isolated Bi adatom on Cl-terminated Si(100)-(2×1) (one Cl per dimer atom) by transition-state theory on HSE06//r2SCAN+rVV10 with r2SCAN+rVV10's prefactor (remark: the same calculation in r2SCAN+rVV10 missed its lab check on barriers; the adatom is metastable, as it's lower once it enters or rearranges the surface; the prefactor is assumed, and may be tenfold off; only a scale, as the barrier is under 3 kT) => rate per path of hopping in the second easiest direction (25 °C) 3.2e+11 s⁻¹, rate per path of hopping in the second easiest direction (100 °C) 3.3e+11 s⁻¹, rate per path of hopping in the second easiest direction (250 °C) 3.4e+11 s⁻¹, rate per path of hopping in the second easiest direction (400 °C) 3.4e+11 s⁻¹